monoclinic VTaZnO6 (space group Cm) by HSE06 (remark: doubtful: it includes the strain energy of another functional's geometry) => energy of mixing from ZnV2O6 and ZnTa2O6 in the C2/m structure 10.37 meV/atom